Formula & System & Functional & Length of the Bi–ammine bond [Å] & min. Bi–water bond length [Å] & Longest Bi–O(aqua) distance [Å] \\
\hline
[Bi(NH3)2(H2O)6]³⁺ in aqueous solution & dodecahedral, singlet & B3LYP-D4/C-PCM with no outer waters & 2.440 & 2.525 & 2.659 \\